Calculated properties

baddeleyite-type HfO$_2$, W$_\text{Hf}$–Si$_\text{Hf}$ pair by DFT-HSE06 (remark: some electrons of Si_Hf–W_Hf(-3) may be the host's own) -> magnetic moment (q = -3) 1 μ_B